Simulation summary

Crystal & Case & Theory & Remark & Result \\
\hline
bare α-quartz SiO2(0001), closed by siloxane bridges & reaction HfCl4 → HfCl3* + Cl* (dissociative adsorption), 1.44 nm² cell & r2SCAN+rVV10 & the saddle may be that of another motion & Bader charge of the reacting Si atom at the transition state 3.27 e; Bader charge of the reacting O atom at the transition state -1.46 e; Bader charge of the reacting Hf atom at the transition state 2.47 e; Bader charge of the reacting Cl atom at the transition state -0.76 e \\
amorphous Si3N4 with 4.3 NH2 and 4.3 NH per nm² & reaction [C5H7O2]* + WCl5 → Cl* + [C5H7O2]WCl4 at a full inhibitor layer of acetylacetone (enol) (bound by Hacac + NH2* → C5H7O2* + NH3; 3.4 per nm²), less one molecule per cell,, 1.16 nm² cell & r2SCAN+rVV10 & one patch of a glass that a learned potential made; the slab has a lower form & Bader charge of the reacting Si atom at the transition state 3.07 e; Bader charge of the reacting O atom at the transition state -1.21 e; Bader charge of the reacting W atom at the transition state 2.31 e; Bader charge of the reacting Cl atom at the transition state -0.56 e \\